Au3Cu3Sn2 (Amm2) / DFT (PBEsol) / D(E) averaged from about 0.4 eV below to about 0.4 eV above EF: 0.282 states/eV per atom
ZrTiSi2Ge2 (P2), Hf_Zr center (next to 6 Ge and 4 Si), 1 of 4 replaced / DFT (PBEsol) / D(E) averaged from about 0.4 eV below to about 0.4 eV above EF: 0.347 states/eV per atom
TiNbGe4 (F222), Ta_Nb center, x_Ta = 16.7% / r2SCAN meta-GGA / D(E) averaged from about 0.4 eV below to about 0.4 eV above EF: 0.330 states/eV per atom
SrInAl2As (P3m1), Sb_As center, 1 of 6 replaced / LAK / D(E) averaged from about 0.4 eV below to about 0.4 eV above EF: 0.323 states/eV per atom
Ag2CuSn (Pmn21), Ga_Sn center, 1 of 8 replaced / DFT (PBEsol) / D(E) averaged from about 0.4 eV below to about 0.4 eV above EF: 0.268 states/eV per atom
TiRu2NbO8 (Cmm2) / DFT (PBEsol) / D(E) averaged from about 0.4 eV below to about 0.4 eV above EF: 0.378 states/eV per atom
NbWSe4 (P-6m2) / vdW-DF-cx / D(E) averaged from about 0.4 eV below to about 0.4 eV above EF: 0.412 states/eV per atom
WNb2 (P-3m1), vanadium dopant on a tungsten site, +1% (0001) biaxial strain ({111} of the parent cubic lattice), 1 out of 9 replaced / DFT (PBE) / D(E) averaged from about 0.4 eV below to about 0.4 eV above EF: 0.975 states/eV per atom
Ni3Sn3Bi (Cm), Cu_Ni center (next to 1 Bi, 3 Ni and 6 Sn), x_Cu = 6.67% / DFT (PBEsol) / D(E) averaged from about 0.4 eV below to about 0.4 eV above EF: 0.439 states/eV per atom
ZrTiN2 (P-6m2) / DFT (PBE) / D(E) averaged from about 0.4 eV below to about 0.4 eV above EF: 0.295 states/eV per atom
Hf5N5O2 (C2/m) / DFT (PBE) / D(E) averaged from about 0.4 eV below to about 0.4 eV above EF: 0.110 states/eV per atom
Nb2CSn MAX phase (P63/mmc) / DFT (PBE) / D(E) averaged from about 0.4 eV below to about 0.4 eV above EF: 0.484 states/eV per atom
FePt4Co3 (P-4m2) / DFT-LDA / D(E) averaged from about 0.4 eV below to about 0.4 eV above EF: 1.200 states/eV per atom / DOS spin polarization near EF: -38.99 % / largest on-site spin moment: 2.777 Bohr magnetons
InBAsBi (R3m), Se_Bi center, x_Se = 25% / DFT (PBE) (remark: doubtful) / D(E) averaged from about 0.4 eV below to about 0.4 eV above EF: 0.205 states/eV per atom
Pt2GeSi (Pm) / r2SCAN meta-GGA / D(E) averaged from about 0.4 eV below to about 0.4 eV above EF: 0.248 states/eV per atom
NbTaSi2 (Pmm2), W_Ta center, 1 of 8 replaced / DFT (PBEsol) / D(E) averaged from about 0.4 eV below to about 0.4 eV above EF: 0.415 states/eV per atom
Si7C3Ge4 (R3m), neutral Vac_Si center (site 4 of 7), supercell size: 42 atoms / DFT (PBEsol) / D(E) averaged from about 0.4 eV below to about 0.4 eV above EF: 0.170 states/eV per atom
Ga2NAs (P3m1) / PBE+D3 / D(E) averaged from about 0.4 eV below to about 0.4 eV above EF: 0.114 states/eV per atom
In2NAs (R3m), O_N center, 1 in every 7, with -2% equibiaxial strain parallel to (0001) in the ordered crystal's frame / DFT (PBE) / D(E) averaged from about 0.4 eV below to about 0.4 eV above EF: 0.248 states/eV per atom
MgAg3 (I4/mmm) / DFT (PBEsol) / D(E) averaged from about 0.4 eV below to about 0.4 eV above EF: 0.284 states/eV per atom
HfTi3Si4 (Pm), As_Si center (site 7 of 8), x_As = 12.5% / r2SCAN+rVV10 / D(E) averaged from about 0.4 eV below to about 0.4 eV above EF: 0.369 states/eV per atom
SnSiGe2 (Pmm2) / DFT-LDA / D(E) averaged from about 0.4 eV below to about 0.4 eV above EF: 0.042 states/eV per atom / mixing enthalpy with respect to Pmma SnGe and Pmma SiGe: 42.67 meV per atom
cubic K2OsBr6, neutral Vac_K center, supercell size: 36 atoms / DFT (PBEsol) / D(E) averaged from about 0.4 eV below to about 0.4 eV above EF: 0.448 states/eV per atom / DOS spin polarization near EF: -56.37 % / total spin magnetic moment of the cell: 9 Bohr magnetons / largest on-site spin moment: 1.525 Bohr magnetons
Nb3RuN4 (P3m1), Sn substituting for Nb (site 1 of 3), under -0.75% of biaxial strain in the (0001) plane, 8.33% Sn / DFT (PBE) / D(E) averaged from about 0.4 eV below to about 0.4 eV above EF: 0.413 states/eV per atom
PdNiGeSi (Pm) / RPBE / D(E) averaged from about 0.4 eV below to about 0.4 eV above EF: 0.290 states/eV per atom
SnO, F_O center in a sheet, x_F = 12.5% / DFT-LDA / D(E) averaged from about 0.4 eV below to about 0.4 eV above EF: 0.264 states/eV per atom
InH2F (P4/mmm), Hg_In center, 1 of 8 replaced / DFT (PBE) / D(E) averaged from about 0.4 eV below to about 0.4 eV above EF: 0.062 states/eV per atom
Hf4CN3 (Pm-3m), neutral C_N center, supercell size: 32 atoms / r2SCAN meta-GGA / D(E) averaged from about 0.4 eV below to about 0.4 eV above EF: 0.261 states/eV per atom
pyrite IrTe2 / DFT (PBE) / D(E) averaged from about 0.4 eV below to about 0.4 eV above EF: 0.671 states/eV per atom
CoPd2Ni (Pmm2), Fe substituting for Co, 25% Fe / r2SCAN meta-GGA / D(E) averaged from about 0.4 eV below to about 0.4 eV above EF: 0.833 states/eV per atom / DOS spin polarization near EF: -67.47 % / total spin magnetic moment of the cell: 14.66 Bohr magnetons / largest on-site spin moment: 3.317 Bohr magnetons
Co3NiPtCu3Al8 (Pmm2) / DFT-LDA / D(E) averaged from about 0.4 eV below to about 0.4 eV above EF: 0.412 states/eV per atom / largest on-site spin moment: 0.009 Bohr magnetons
IrSn2 (Fm-3m) / LAK / D(E) averaged from about 0.4 eV below to about 0.4 eV above EF: 0.391 states/eV per atom